According to r²SCAN with HSE06 band edges, Pb on B's site in Al7BN8 [Cm] (an ordered alloy) (remark: a charge may not be stable; such peaks were too low in GaN; this method missed its lab check on levels) has a luminescence peak if a centre of charge 0 captures a hole radiatively of 2.01 eV.
According to r²SCAN with HSE06 band edges + a polaron self-interaction correction, Li on Al's site in MgAl2O4 spinel [Fd-3m] (remark: such peaks were too low in GaN) has a free-to-bound emission peak (radiative electron capture, initial q = -1) of 3.09 eV.
At the r²SCAN with HSE06 band edges level, a germanium-for-lead substitution in antiferroelectric lead(II) zirconate (4-fold oxygen-coordinated 4g site, mean bond distance 2.50 Å) (remark: such peaks were too low in GaN) shows a luminescence peak if a centre of charge -2 captures a hole radiatively of 2.41 eV.
At the r²SCAN with HSE06 band edges level, a palladium-for-aluminum substitution in CuAu-ordered AlGaAs₂ [P4̄m2, no. 115] (alloy with an ordered atomic arrangement) (remark: such peaks were too low in GaN) shows a free-to-bound emission peak (radiative electron capture, initial q = 0) of 0.76 eV.
At the r²SCAN with HSE06 band edges level, a vanadium-for-aluminum substitution in Al₇GaN₈ [Cm, no. 8] (ordered alloy, Wyckoff position 4b, coordinated by 4 N at an average distance of 1.89 Å) (remark: such peaks were too low in GaN; this method missed its lab check on levels) shows a free-to-bound emission peak (radiative electron capture, initial q = +1) of 1.97 eV.
At the r²SCAN with HSE06 band edges level, a platinum-for-beryllium substitution in wurtzite beryllium monoxide (remark: such peaks were too low in GaN) shows a free-to-bound emission peak (radiative electron capture, initial q = 0) of 3.75 eV.
According to r²SCAN with HSE06 band edges, Sr on Al's site in Ga7AlAs8 [F-43m] (an ordered alloy) (remark: such peaks were too low in GaN; this method missed its lab check on levels) has a free-to-bound emission peak (radiative electron capture, initial q = 0) of 0.74 eV.
According to r²SCAN with HSE06 band edges, iron at an interstitial site in Zn₄SeS₃ [P4̄3m, no. 215] (alloy with an ordered atomic arrangement) (remark: a lower state may be missing; such peaks were too low in GaN) has a free-to-bound emission peak (radiative electron capture, initial q = +2) of 1.48 eV.